- strontium zirconate in No. 12, neutral vacant strontium site (VSr), 40-atom cell: MS-B86bl (remark: doubtful: the moment doesn't fit the electron count, so bands are partly filled on this k-mesh) net magnetic moment of the simulation cell (spin only) 1.085 Bohr magnetons, largest on-site spin moment 0.220 Bohr magnetons
- RbBS<sub>3</sub> in No. 14, barium replacing rubidium (BaRb), 1 in 8: PBEsol net magnetic moment of the simulation cell (spin only) 1 Bohr magnetons, largest on-site spin moment 0.240 Bohr magnetons
- In<sub>2</sub>GeSiO<sub>7</sub> in No. 8, lead replacing indium (PbIn), 1 in 6: r²SCAN net magnetic moment of the simulation cell (spin only) 1 Bohr magnetons, largest on-site spin moment 0.196 Bohr magnetons
- Cs<sub>2</sub>MoCl<sub>4</sub>I<sub>2</sub> in No. 139, neutral vacant chlorine site (VCl), 36-atom cell: HSE06 net magnetic moment of the simulation cell (spin only) 9 Bohr magnetons, largest on-site spin moment 1.940 Bohr magnetons
- SrHgGeSe<sub>4</sub> in No. 40, phosphorus replacing selenium (PSe) (site 1 of 3), 1 in 16: r²SCAN net magnetic moment of the simulation cell (spin only) 1 Bohr magnetons, largest on-site spin moment 0.399 Bohr magnetons
- Hg<sub>2</sub>PCl<sub>2</sub> in No. 12, copper replacing mercury (CuHg) (next to 1 Cl and 1 P), 1 in 12: r²SCAN net magnetic moment of the simulation cell (spin only) 1 Bohr magnetons, largest on-site spin moment 0.493 Bohr magnetons
- chalcopyrite copper gallium diselenide in No. 122, tantalum replacing copper (TaCu), 1 in 8: r²SCAN net magnetic moment of the simulation cell (spin only) 0.074 Bohr magnetons, largest on-site spin moment 0.067 Bohr magnetons
- Mg<sub>2</sub>Zn<sub>3</sub>Se<sub>3</sub>Te<sub>2</sub> in No. 8, neutral vacant zinc site (VZn) (site 3 of 3), 30-atom cell: SCAN+rVV10 (remark: doubtful: the moment doesn't fit the electron count, so bands are partly filled on this k-mesh) net magnetic moment of the simulation cell (spin only) 1.236 Bohr magnetons, largest on-site spin moment 0.213 Bohr magnetons
- wurtzite-derived Zn<sub>3</sub>MoN<sub>4</sub>, carbon replacing nitrogen (CN) (site 2 of 3), 1 in 16: vdW-DF2 net magnetic moment of the simulation cell (spin only) 1 Bohr magnetons, largest on-site spin moment 0.220 Bohr magnetons
- FrTl2Cl3 in I4/mmm, neutral Cl vacancy (next to 1 Fr and 5 Tl), 30-atom cell: r2SCAN+rVV10 net magnetic moment of the simulation cell (spin only) 1 Bohr magnetons, largest on-site spin moment 0.223 Bohr magnetons
- Mg<sub>2</sub>Zn<sub>6</sub>S<sub>7</sub>Se in No. 8, neutral vacant magnesium site (VMg) (site 2 of 2), 32-atom cell: PBEsol (remark: doubtful: the moment doesn't fit the electron count, so bands are partly filled on this k-mesh) net magnetic moment of the simulation cell (spin only) 1.561 Bohr magnetons, largest on-site spin moment 0.297 Bohr magnetons
- alumina in No. 60, cadmium replacing aluminum (CdAl), 1 in 16: r²SCAN net magnetic moment of the simulation cell (spin only) 1 Bohr magnetons, largest on-site spin moment 0.208 Bohr magnetons